Computed values

Si(001)-(2×1) surface terminated with hydrogen except at the reaction site, band of the symmetric Ge-H stretch of GeH3 bonded to Ge (one mode per cell) at the reacting site after the step Ge2H6(g) → GeH3* + GeH3* (at the two atoms of one dimer (bare Si and bare Ge)), lateral cell size 2.4 nm²
functional: DFT-PBEsol
remark: not checked against measurements; the product may have lower forms
infrared intensity (per cell, field normal to the surface): 29 km/mol

bare Ru(0001), band of the skeletal bend at CH bonded to two C and Ru (mixed with the Ru-C stretch of CH bonded to two C and Ru; the lower in wavenumber of 2 such; one mode per cell) at the reacting site after the step C5H5* → C5H4* + H* (earlier: Cp is adsorbed alone), 1.0 nm² cell
functional: r²SCAN+rVV10
remark: not checked against measurements; the product may have lower forms
infrared intensity (per cell, field normal to the surface): 0.0 km/mol

α-cristobalite SiO2(101) with 4.9 single silanols per nm², band of the O-H stretch of hydrogen-bonded OH bonded to Hf (one mode per cell) at the reacting site before the step O-Hf(C5H5)(OH)2* + H2O → O-Hf(OH)3* + CpH (earlier: HfCp(NMe2)3 binds at O-H and loses NMe2 as HNMe2, then H2O replaces the grafted group's NMe2 with OH, releasing HNMe2 (twice)), 1.6 nm² cell
functional: DFT-PBEsol
remark: not checked against measurements
infrared intensity (per cell, field normal to the surface): 150 km/mol

(0001) surface of β-Si3N4 bearing 6.0 NH2 and 6.0 NH per square nanometer, band of the bend of NH bonded to two Si (2 modes per cell) at the reacting site before the step N-H* + SiHCl3 → N-SiHCl2* + HCl, lateral cell size 1.5 nm²
functional: DFT-PBEsol
remark: not checked against measurements; rough, from few k-points
infrared intensity (per cell, summed over both in-plane directions): 400 km/mol

clean p(2×2)-reconstructed Ge(100) surface with asymmetric dimers, band of the Mo-Cl stretch of Cl bonded to Mo (one mode per cell) at the reacting site after the step MoO2Cl2 → MoO2Cl* + Cl*, lateral cell size 1.3 nm²
functional: DFT-PBEsol
remark: not checked against measurements; the product may have lower forms; rough, from few k-points
infrared intensity (per cell, summed over both in-plane directions): 74 km/mol

bare Mo(110) surface, band of the symmetric stretch of H bonded to Mo and Si (mixed with the antisymmetric stretch of H bonded to Mo and Si; 2 modes per cell) at the reacting site after the step SiH2Cl2 → SiH2Cl* + Cl*, lateral cell size 1.1 nm²
functional: DFT-PBEsol
remark: not checked against measurements; the product may have lower forms
infrared intensity (per cell, field normal to the surface): 23 km/mol